{"formula": "the gas-phase protolysis Al(CH3CH(CH3)O)(CH3)Cl + HCl → Al(CH3CH(CH3)O)Cl2 + CH4", "xc": "ωB97M-V//ωB97X-D3(BJ)", "Eckart transmission coefficient for the highest-energy transition state at 100 °C": 1.5, "Eckart transmission coefficient for the highest-energy transition state at 200 °C": 1.3, "Eckart transmission coefficient for the highest-energy transition state at 300 °C": 1.2, "Eckart transmission coefficient for the highest-energy transition state at 400 °C": 1.1}
{"formula": "gas-phase protolysis Al(CH3CH(CH3)O)(CH3)(OH) + H2O → Al(CH3CH(CH3)O)(OH)2 + CH4", "xc": "ωB97M-V//ωB97X-D3(BJ)", "Eckart transmission coefficient for the highest-energy transition state at 100 °C": 1.2, "Eckart transmission coefficient for the highest-energy transition state at 200 °C": 1.1, "Eckart transmission coefficient for the highest-energy transition state at 300 °C": 1.1, "Eckart transmission coefficient for the highest-energy transition state at 400 °C": 1}
{"formula": "abstraction MoCl4(g) + SiCl3(g) → MoCl3(g) + SiCl4(g)", "xc": "ωB97M-V//ωB97X-D3(BJ)", "Eckart transmission coefficient for the highest-energy transition state at 100 °C": 1, "Eckart transmission coefficient for the highest-energy transition state at 200 °C": 1, "Eckart transmission coefficient for the highest-energy transition state at 300 °C": 1, "Eckart transmission coefficient for the highest-energy transition state at 400 °C": 1}
{"formula": "homogeneous gas-phase protolytic reaction between NbF5 and CH3SH producing Nb(CH3S)F4 and HF", "xc": "ωB97M-V//ωB97X-D3(BJ)", "Eckart transmission coefficient for the highest-energy transition state at 100 °C": 1, "Eckart transmission coefficient for the highest-energy transition state at 200 °C": 1, "Eckart transmission coefficient for the highest-energy transition state at 300 °C": 1, "Eckart transmission coefficient for the highest-energy transition state at 400 °C": 1}